Computed values

formula  system  functional  remark  transition level above valence band of In0.5Ga0.5As (0/-1) [eV]
As dangling bond (backed by one As, one Ga and one In) with S in place of the As near the interface of Al2O3 on As-terminated In0.5Ga0.5As(001)  depth 0.9 Å in the In0.5Ga0.5As, upper As-terminated (001) face against Al2O3, interface 1  TASK  one site in one model; a metastable level in HSE06; the same calculation in HSE06 missed its lab check  0.45